DFT results

We ran HSE06 hybrid DFT on an iron atom occupying a nickel lattice site in Ni4AgIn (#216) (1 of 16 replaced) (remark: doubtful: it includes the strain energy of another functional's geometry) and found that its energy of substitution is -2.78 eV.
We ran PBEsol+SOC on Sn substituting for P in AlPO4 (Cmcm) (1 in 8) and found that its net magnetic moment of the simulation cell (spin only) is 1 μ_B, its largest on-site spin moment is 0.262 μ_B and its largest orbital moment magnitude on any atom is 0.001 μ_B.
When a two-dimensional structure of ordered Hf0.8Zr0.2S0.2Te1.8 (#8) (layer count 1) is calculated with vdW-DF3-opt2, the electronic DOS in a window of about ±0.2 eV centered on the Fermi energy is 0.211 states/eV per atom.
We ran DFT (PBEsol) on the (111) facet of Fr2PdBr6 (#225) (thickness t = 18.6 Å) and found that its E_surf is 0.08 J/m².